{"compound": "N(Ga)2(Al) dangling-bond defect near the interfaces of Si3N4 with the polar faces of Al0.25Ga0.75N", "system": "0.9 Å into the Al0.25Ga0.75N from interface 2, the N face, (000-1), of Al0.25Ga0.75N against Si3N4, total charge 0, reaction: N-H + H′2 → N-H′ + HH′", "method": "r²SCAN + harmonic transition-state theory", "remark": "one path at one site in one model; only H's modes are counted; no tunnelling; not checked against measurements", "kinetic isotope effect on the forward rate, hydrogen over deuterium (at 125 °C)": 3.5, "kinetic isotope effect on the forward rate, hydrogen over deuterium (at 400 °C)": 2.8, "kinetic isotope effect on the reverse rate, hydrogen over deuterium (at 125 °C)": 3.5, "kinetic isotope effect on the reverse rate, hydrogen over deuterium (at 400 °C)": 2.8}
{"compound": "nitrogen vacancy near the Al2O3/GaN(0001) interface", "system": "6.1 Å into the GaN from interface 2, the N face, (000-1), of GaN against Al2O3, total charge +2, reaction: H in the N vacancy → the vacancy + H on a nearby anion", "method": "r²SCAN + harmonic transition-state theory", "remark": "one path at one site in one model; only H's modes are counted; no tunnelling; not checked against measurements", "kinetic isotope effect on the forward rate, hydrogen over deuterium (at 125 °C)": 1.1, "kinetic isotope effect on the forward rate, hydrogen over deuterium (at 400 °C)": 1.3}